{"compound": "Nd2Ni2Sn", "space_group": "Immm, No. 71", "system": "(0 0 1)-oriented surface", "method": "RPBE", "hydrogen adsorption energy calculated with the RPBE functional [eV]": -0.32, "nitrogen adsorption energy calculated with the RPBE functional [eV]": -0.91, "RPBE adsorption energy difference E_ads(H) − E_ads(N) [eV]": 0.60}
{"compound": "Co2GeSe", "space_group": "Pmc21, No. 26", "system": "(1 1 0)-oriented surface", "method": "RPBE", "hydrogen adsorption energy calculated with the RPBE functional [eV]": -0.11}
{"compound": "Ta8Nb8InSe6S", "space_group": "Cm, No. 8", "system": "(0 0 1)-oriented surface", "method": "RPBE", "remark": "relaxed again to a c axis 29% longer than its try's", "hydrogen adsorption energy calculated with the RPBE functional [eV]": 0.08, "nitrogen adsorption energy calculated with the RPBE functional [eV]": -1.33, "RPBE adsorption energy difference E_ads(H) − E_ads(N) [eV]": 1.41}
{"compound": "FeTiN2", "space_group": "P4/nmm, No. 129", "system": "(0 0 1)-oriented surface, slab: large", "method": "RPBE", "remark": "relaxed again into space group P2_1/m", "hydrogen adsorption energy calculated with the RPBE functional [eV]": -0.42, "E_ads of OH (RPBE) [eV]": 0.18, "RPBE adsorption energy of H relative to that of OH [eV]": -0.60}
{"compound": "Mg5Pt6Hg", "space_group": "P4/mmm, No. 123", "system": "(0 0 1)-oriented surface", "method": "RPBE", "hydrogen adsorption energy calculated with the RPBE functional [eV]": -0.24}
{"compound": "M'-YTaO4", "space_group": "P2/c", "system": "(010) surface", "method": "RPBE", "hydrogen adsorption energy calculated with the RPBE functional [eV]": 1.70}
{"compound": "Ni3Si2", "space_group": "Cmcm, No. 63", "system": "(1 0 0)-oriented surface, slab: large", "method": "RPBE", "hydrogen adsorption energy calculated with the RPBE functional [eV]": -0.50, "chlorine adsorption energy calculated with the RPBE functional [eV]": -0.98, "RPBE adsorption energy difference E_ads(H) − E_ads(Cl) [eV]": 0.48}
{"compound": "CsCl-type IrGa", "space_group": "Pm-3m", "system": "(110) surface, slab: large", "method": "RPBE", "hydrogen adsorption energy calculated with the RPBE functional [eV]": -0.50, "sulfur adsorption energy calculated with the RPBE functional [eV]": -1.12, "RPBE adsorption energy difference E_ads(H) − E_ads(S) [eV]": 0.62}
{"compound": "Ba2MnO3", "space_group": "Pnma", "system": "(011) surface", "method": "RPBE", "hydrogen adsorption energy calculated with the RPBE functional [eV]": -0.02}
{"compound": "Ir3Si", "space_group": "I4/mcm, No. 140", "system": "(1 0 1)-oriented surface", "method": "RPBE", "hydrogen adsorption energy calculated with the RPBE functional [eV]": -0.45, "E_ads of OH (RPBE) [eV]": 0.08, "RPBE adsorption energy of H relative to that of OH [eV]": -0.54}
{"compound": "CoNi9", "space_group": "Cmcm", "system": "(010) surface", "method": "RPBE", "hydrogen adsorption energy calculated with the RPBE functional [eV]": -0.41, "E_ads of OH (RPBE) [eV]": -0.02, "RPBE adsorption energy of H relative to that of OH [eV]": -0.39}
{"compound": "TiNi5Te2", "space_group": "I4/mmm, No. 139", "system": "(0 0 1)-oriented surface", "method": "RPBE", "hydrogen adsorption energy calculated with the RPBE functional [eV]": 0.39}
{"compound": "Pd6Ge2Te", "space_group": "P-62m", "system": "(10-11) surface", "method": "RPBE", "hydrogen adsorption energy calculated with the RPBE functional [eV]": -0.07}
{"compound": "Ir7CuGe8", "space_group": "Pm, No. 6", "system": "(0 2 1)-oriented surface", "method": "RPBE", "hydrogen adsorption energy calculated with the RPBE functional [eV]": -0.31}
{"compound": "Ti2CuGa5", "space_group": "P4/mmm, No. 123", "system": "(2 0 1)-oriented surface", "method": "RPBE", "hydrogen adsorption energy calculated with the RPBE functional [eV]": -0.26}
{"compound": "Fe3Pd", "space_group": "P4/nmm, No. 129", "system": "(0 0 1)-oriented surface, slab: large", "method": "RPBE", "hydrogen adsorption energy calculated with the RPBE functional [eV]": -0.24, "nitrogen adsorption energy calculated with the RPBE functional [eV]": -0.76, "RPBE adsorption energy difference E_ads(H) − E_ads(N) [eV]": 0.51}
{"compound": "Fe7Au", "space_group": "P4/mmm, No. 123", "system": "(0 0 1)-oriented surface, slab: large", "method": "RPBE", "hydrogen adsorption energy calculated with the RPBE functional [eV]": -0.17, "nitrogen adsorption energy calculated with the RPBE functional [eV]": -0.68, "RPBE adsorption energy difference E_ads(H) − E_ads(N) [eV]": 0.51}
{"compound": "Fe9Zn", "space_group": "P4/mmm, No. 123", "system": "(0 0 1)-oriented surface, slab: large", "method": "RPBE", "hydrogen adsorption energy calculated with the RPBE functional [eV]": -0.21, "nitrogen adsorption energy calculated with the RPBE functional [eV]": -1.07, "RPBE adsorption energy difference E_ads(H) − E_ads(N) [eV]": 0.85}
{"compound": "In8Bi", "space_group": "I4/mmm, No. 139", "system": "(3 0 1)-oriented surface", "method": "RPBE", "remark": "relaxed again to a c axis 7% longer than its try's", "hydrogen adsorption energy calculated with the RPBE functional [eV]": 0.75, "E_ads of OH (RPBE) [eV]": 0.38, "RPBE adsorption energy of H relative to that of OH [eV]": 0.38}
{"compound": "MnTa3S6", "space_group": "P6322, No. 182", "system": "(0001)-oriented surface, slab: large", "method": "RPBE", "hydrogen adsorption energy calculated with the RPBE functional [eV]": -0.16}
{"compound": "half-Heusler MgCuSb", "space_group": "F-43m, No. 216", "system": "(1 1 0)-oriented surface", "method": "RPBE", "hydrogen adsorption energy calculated with the RPBE functional [eV]": -0.17, "E_ads of OH (RPBE) [eV]": -1.10, "RPBE adsorption energy of H relative to that of OH [eV]": 0.94}
{"compound": "Ni2Cu3Al3", "space_group": "R-3m, No. 166", "system": "(01-18)-oriented surface", "method": "RPBE", "hydrogen adsorption energy calculated with the RPBE functional [eV]": -0.21}
{"compound": "NiCu2ZnSb2", "space_group": "I212121", "method": "RPBE", "remark": "relaxed again to a volume 9% larger than its try's", "hydrogen adsorption energy calculated with the RPBE functional [eV]": 0.07}
{"compound": "HfTaC2", "space_group": "P4/nmm, No. 129", "system": "(1 1 0)-oriented surface", "method": "RPBE", "hydrogen adsorption energy calculated with the RPBE functional [eV]": 0.01}
{"compound": "TaNiAs2", "space_group": "Pnma, No. 62", "system": "(0 0 1)-oriented surface", "method": "RPBE", "hydrogen adsorption energy calculated with the RPBE functional [eV]": -0.13}
{"compound": "Co3CuGa4", "space_group": "P4/mmm, No. 123", "system": "(0 0 1)-oriented surface", "method": "RPBE", "hydrogen adsorption energy calculated with the RPBE functional [eV]": -0.12}
{"compound": "Ni2RuWRe2O11F", "space_group": "Amm2", "system": "(010) surface", "method": "RPBE", "hydrogen adsorption energy calculated with the RPBE functional [eV]": -0.34, "E_ads of OH (RPBE) [eV]": -0.02, "RPBE adsorption energy of H relative to that of OH [eV]": -0.32}
{"compound": "ThCo2P2", "space_group": "P4/nmm", "system": "(100) surface", "method": "RPBE", "hydrogen adsorption energy calculated with the RPBE functional [eV]": -0.71, "nitrogen adsorption energy calculated with the RPBE functional [eV]": -0.76, "RPBE adsorption energy difference E_ads(H) − E_ads(N) [eV]": 0.05}
{"compound": "RhPtSb2", "space_group": "P-6m2, No. 187", "system": "(10-10)-oriented surface, slab: large", "method": "RPBE", "hydrogen adsorption energy calculated with the RPBE functional [eV]": -0.21, "sulfur adsorption energy calculated with the RPBE functional [eV]": -0.14, "RPBE adsorption energy difference E_ads(H) − E_ads(S) [eV]": -0.07}
{"compound": "Zr2CN", "space_group": "P4/nmm", "system": "(110) surface, slab: large", "method": "RPBE", "hydrogen adsorption energy calculated with the RPBE functional [eV]": 0.07}
{"compound": "MoRe16OsAs42", "space_group": "Cm, No. 8", "system": "(1 0 0)-oriented surface", "method": "RPBE", "hydrogen adsorption energy calculated with the RPBE functional [eV]": -0.14}
{"compound": "Mn2Pd9Br", "space_group": "P-4m2, No. 115", "system": "(0 0 1)-oriented surface, slab: large", "method": "RPBE", "hydrogen adsorption energy calculated with the RPBE functional [eV]": -0.04}